First-principles data

La8CoIn2 (C2/m) by DFT-r2SCAN -> In 5s electron count per atom (filled states) 1.1, band center ε_5s − EF of occupied In states -5.31 eV, In 5p electron count per atom (filled states) 2.1, band center ε_5p − EF of occupied In states -1.31 eV
Pt2ZrGe (Cmcm, no. 63) by DFT-r2SCAN -> mean Bader atomic volume of platinum 20.4 Å3, mean Bader atomic volume of zirconium 13.3 Å3, mean Bader atomic volume of germanium 13.3 Å3
LaIrO5 (P-1, no. 2) by DFT-r2SCAN -> nearest-neighbour Ir–O distance 1.81 Å, nearest-neighbour La–O distance 2.41 Å
C10H8O4 (P-1, no. 2) by DFT-HSE06 -> theoretical band gap Eg 3.4 eV
BaZrZnAs3 (P2_1/m, no. 11) by r2SCAN+rVV10 -> nearest-neighbour Zn–As distance 2.46 Å, nearest-neighbour Zr–As distance 2.69 Å, nearest-neighbour Ba–As distance 3.24 Å
CrNb3Se6 (P1) by DFT-r2SCAN -> K0 63 GPa
Sc2W2C3 (C2/m) by DFT-r2SCAN -> N(EF) including spin-orbit coupling 0.28 per eV per atom, cohesive energy with SOC 7.08 eV atom⁻¹
Pt3In2Sn2 (C2/m, no. 12) by DFT-r2SCAN -> Pt 5d electron count per atom (filled states) 9.0, band center ε_5d − EF of occupied Pt states -3.58 eV, In 5s electron count per atom (filled states) 1.2, band center ε_5s − EF of occupied In states -5.76 eV, In 5p electron count per atom (filled states) 1.9, band center ε_5p − EF of occupied In states -3.90 eV
MgCoF5 (P2_1/c, no. 14) by r2SCAN+U -> ΔEf -2.8 eV atom⁻¹
MgFeZn (Imma, no. 74) by DFT-r2SCAN -> maximum sphere-projected spin moment 2.74 Bohr magnetons, energy of the most stable non-altermagnetic spin configuration with respect to the most stable altermagnetic one -174 meV per magnetic atom
Cs2SrZn3F12 (R-3m, no. 166) by DFT-HSE06 -> theoretical band gap in one spin channel 7.90 eV
Ag6PbCl8 (R-3, no. 148) by DFT-r2SCAN -> theoretical Eg^dir 2.51 eV, theoretical band gap with SOC 2.41 eV